DFT results

HSE06 gives ordered Cs0.75K0.25Pb (P-4n2) a calculated smallest direct band-gap energy Eg,dir of 1.13 eV.
r2SCAN gives CuRuF8 (P-1) a mean atomic volume of 13 Å³ per atom.
r2SCAN linear response predicts that SrCoH3 (Pm-3m) has an energy width of the spin-wave dispersion from a linear-response (LR) calculation of 151 meV, a paramagnetic Curie temperature θp from linear-response theory of -861 K and a linear-response magnon speed of 45.3 km/s.
r2SCAN predicts that Ti4Ni7In4 (P-43m) has a net magnetization of 0.0 μB/atom.
r2SCAN+U predicts that La2MnTiO6 (P21/c) has a mass density of 6.19 g/cc and a decomposition energy (negative if stable) of -24 meV/atom.
r2SCAN predicts that TiB (I41/amd) has a shear modulus of 201 GPa and an elastic modulus (E) of 461 GPa. In experiments on TiB (phase not stated), the Young's modulus is 371 GPa (reinforcing phase in titanium alloy).
r2SCAN+rVV10 gives Li2PdO2 (Immm) a bulk modulus B0 of 105 GPa.
r2SCAN+rVV10 predicts that Tl2TeBr6 (P4/mnc) has a mass density of 5.78 g/cc, a decomposition energy (negative if stable) of -38 meV/atom and an energy of cohesion of 2.45 eV/atom.